Calculated properties

(101) Ba3In2O6 surface in I4/mmm, slab thickness = 12.4 Å by rev-vdW-DF2 (remark: doubtful: it includes the strain energy of another functional's geometry) -> surface energy per unit area 0.79 J/m2
(11-20) TaPbSe2 surface in P-6m2, slab thickness = 3.5 Å by SevenNet-0 (machine-learned potential) -> surface energy per unit area 0.71 J/m2
(11-20) ZrTiCS surface in R3m, slab thickness = 5.0 Å by vdW-DF-cx (remark: doubtful: it includes the strain energy of another functional's geometry) -> surface energy per unit area 2.42 J/m2
(110) CsCl-type CoSi surface in Pm-3m, slab thickness = 11.8 Å by GGA-PBE -> surface energy per unit area 0.87 J/m2
(100) RuO2 surface in P42/mnm, slab thickness = 6.7 Å by GGA-PBE -> surface energy per unit area 1.41 J/m2
Fe3Co2Pt in P2/m, (100) surface, 6.3 Å film by GGA-PBE -> surface energy per unit area 1.76 J/m2
(10-10) SnGe surface in P63/mmc, slab thickness = 10.1 Å by PET-OMat-S (machine-learned potential) -> surface energy per unit area 0.29 J/m2
(11-20) delafossite PtCoO2 surface, slab thickness = 7.1 Å by MACE-MPA-0 (machine-learned potential) -> surface energy per unit area 0.97 J/m2
(110) MgZnHF3 surface in Cmcm, slab thickness = 4.5 Å by GGA-PBEsol -> surface energy per unit area 0.44 J/m2
(11-20) Li4Ag2PbBi surface in R3m, slab thickness = 4.7 Å by r2SCAN+SOC (remark: doubtful: it includes the strain energy of another functional's geometry) -> surface energy per unit area 0.53 J/m2
(111) cuprite Cu2O surface, slab thickness = 12.2 Å by PET-OMat-S+D3(BJ) (machine-learned potential) -> surface energy per unit area 1.21 J/m2
(11-20) Li2F surface in P-3m1, slab thickness = 7.2 Å by GGA-PBE -> surface energy per unit area 0.43 J/m2
beta-Sn in I41/amd, (110) surface, 6.2 Å film by SevenNet-0 (machine-learned potential) -> surface energy per unit area 0.37 J/m2 [expt.: Sn (I41/amd): mean surface energy 0.685 J/m² (solid-vapour, at the melting point)]
(110) RuFe2Ni surface in P4/mmm, slab thickness = 6.3 Å by PET-OMat-S (machine-learned potential) -> surface energy per unit area 2.14 J/m2
(100) LiSc2Ga2 surface in P4/mbm, slab thickness = 10.3 Å by rev-vdW-DF2 (remark: doubtful: it includes the strain energy of another functional's geometry) -> surface energy per unit area 1.50 J/m2
(10-10) dhcp Pd surface, slab thickness = 9.5 Å by EAM (force field) -> surface energy per unit area 1.28 J/m2 [expt.: Pd (fcc, Fm-3m): mean surface energy 2.1 J/m²]
(010) Ta2WMo2 surface in Fmmm, slab thickness = 6.8 Å by r²SCAN (remark: doubtful: it includes the strain energy of another functional's geometry) -> surface energy per unit area 2.97 J/m2
vacancy-ordered double perovskite Cs2PbCl6 in Fm-3m, (110) surface, 7.6 Å film by GGA-PBE -> surface energy per unit area 0.07 J/m2
(001) B20 NiSi surface in P213, slab thickness = 4.5 Å by GGA-PBE -> surface energy per unit area 1.14 J/m2
(0001) A-type Sc2O3 surface, slab thickness = 22.2 Å by rSCAN (remark: doubtful: it includes the strain energy of another functional's geometry) -> surface energy per unit area 0.59 J/m2
(100) NiZnAs2Te2 surface in Pmn21, slab thickness = 6.5 Å by PET-OMat-S (machine-learned potential) -> surface energy per unit area 0.27 J/m2
(100) BaS2 surface in Cmmm, slab thickness = 6.5 Å by PBEsol+D3 (remark: doubtful: it includes the strain energy of another functional's geometry) -> surface energy per unit area 1.04 J/m2
(010) W3Mo surface in Cmmm, slab thickness = 6.7 Å by r²SCAN -> surface energy per unit area 3.46 J/m2
(110) Ba2YNbO6 surface in Fm-3m, slab thickness = 12.0 Å by GGA-PBE -> surface energy per unit area 1.16 J/m2
AuZnGa in P-62m, (10-10) surface, 18.8 Å film by SevenNet-0 (machine-learned potential) -> surface energy per unit area 0.57 J/m2
(010) CdHg2Zn2Te5 surface in Imm2, slab thickness = 6.7 Å by PET-OMat-S (machine-learned potential) -> surface energy per unit area 0.18 J/m2
(100) MnFeNi2 surface in I-4m2, slab thickness = 7.1 Å by PET-OMat-S (machine-learned potential) -> surface energy per unit area 2.30 J/m2
(100) HfTiO4 surface in Pmma, slab thickness = 5.8 Å by PET-OMat-S+D3(BJ) (machine-learned potential) -> surface energy per unit area 1.11 J/m2
(010) TaNbAsP surface in Imm2, slab thickness = 6.8 Å by LDA (remark: doubtful: it includes the strain energy of another functional's geometry) -> surface energy per unit area 2.81 J/m2
(11-20) Cu2ZrWO6 surface in R-3, slab thickness = 10.4 Å by PET-OMAD-S (machine-learned potential) -> surface energy per unit area 0.87 J/m2
ThSbTe in P4/nmm, (100) surface, 4.4 Å film by PET-OMat-S (machine-learned potential) -> surface energy per unit area 0.60 J/m2
(001) HfNbN2 surface in Pmmn, slab thickness = 5.3 Å by PET-OMAD-S (machine-learned potential) -> surface energy per unit area 1.92 J/m2